{"formula": "CaLaFe4Si4", "sg": "P4/mmm", "xc": "PBEsol", "c33 [GPa]": 154.8, "c44 [GPa]": 76.82, "Poisson's ratio (Voigt–Reuss–Hill average)": 0.247, "speed of sound (longitudinal, polycrystalline) [km/s]": 6.234, "polycrystalline transverse sound velocity [km/s]": 3.613, "Debye temperature (elastic) [K]": 480.6}
{"formula": "tetragonal magnesium orthogermanate", "sg": "I-42d, #122", "case": "under biaxial strain of -1.5% in the (001) plane", "xc": "DD-r²SCANH", "calculated Eg (direct) [eV]": 7.044, "experiment": "Mg2GeO4 (spinel, Fd-3m): optical gap = 5.1 eV (film, spectroscopic ellipsometry)"}
{"formula": "SnGe3Se3Te", "sg": "Pm", "case": "+2.25% shear strain between [010] and [100]", "xc": "r²SCAN+rVV10", "hole eff. mass (directional harmonic avg.) [mₑ]": 0.384, "total energy per atom referenced to zero strain [meV/atom]": 1.484, "τ_shear [GPa]": 0.810}
{"formula": "triclinic CrNi2S4", "sg": "P-1, #2", "case": "lattice parameters set to CrV2S4 values", "xc": "PBEsol", "average distance from each atom to its closest neighbor [Å]": 2.273, "average Ni-site bond length (9 nearest neighbors) [Å]": 2.534}
{"formula": "monoclinic ZrTaSnS6", "sg": "Cm, #8", "case": "under biaxial strain of -0.5% in the (001) plane", "xc": "r²SCAN+D3(BJ)", "lattice parameter along the a axis [Å]": 13.21, "lattice parameter b [Å]": 3.540, "unit cell dimension c [Å]": 8.646, "crystal density [g/cm3]": 4.940, "average distance from each atom to its closest neighbor [Å]": 2.495, "shortest Sn–X distance (X in the first shell) [Å]": 2.551}
{"formula": "CuAuSn6", "sg": "R-3", "xc": "SG4", "DOS within ~0.2 eV of EF [states/eV per atom]": 0.446}
{"formula": "cubic BaCaSnBiO6", "sg": "F-43m, #216", "xc": "PBEsol", "DOS within ~0.2 eV of EF [states/eV per atom]": 0.107}
{"formula": "rhombohedral CsOsBr6", "sg": "R-3m, #166", "xc": "HSE06", "lattice parameter along the a axis [Å]": 7.385, "unit cell dimension c [Å]": 19.92, "crystal density [g/cm3]": 4.248, "average distance from each atom to its closest neighbor [Å]": 2.671, "shortest Cs–X distance (X in the first shell) [Å]": 4.155, "distance from Cs to its farthest first-shell neighbor [Å]": 4.155}
{"formula": "rhombohedral Y2SSe2", "sg": "R3m, #160", "xc": "DD-RSH-CAM", "calculated Eg (direct) [eV]": 3.721}
{"formula": "chalcopyrite copper aluminum ditelluride", "case": "under uniaxial strain of +1.6% in the [100] direction", "xc": "HSE06", "calculated band gap Eg [eV]": 2.17, "experiment": "unstrained CuAlTe2 (chalcopyrite, I-42d): band gap = 2.06 eV (300 K)"}
{"formula": "tetragonal Be2STe", "sg": "I-42d, #122", "xc": "LDA", "hole eff. mass (directional harmonic avg.) [mₑ]": 0.523}
{"formula": "bcc silver", "case": "under uniaxial strain of +1.2% in the [001] direction", "xc": "HSE12s", "DOS within ~0.2 eV of EF [states/eV per atom]": 0.243, "average vF [10⁵ m/s]": 16.06}
{"formula": "Ca2CO4", "sg": "Pnma", "xc": "MACE-MPA-0 (machine-learned potential)", "heat of formation [eV/atom]": -2.47}
{"formula": "orthorhombic TaCoNi2", "sg": "Amm2, #38", "case": "under biaxial strain of +1.5% in the (001) plane", "xc": "EAM (force field)", "mean atomic volume [Å³/atom]": 12.2}
{"formula": "monoclinic C7H7NO2Te4", "sg": "P2_1/c, #14", "xc": "rMS-RPBEl", "remark": "doubtful: it includes the strain energy of another functional's geometry", "heat of formation [eV/atom]": 0.08}
{"formula": "tetragonal Al4CN2S", "sg": "I-42m, #121", "xc": "PBEsol", "heat of formation [eV/atom]": -0.91}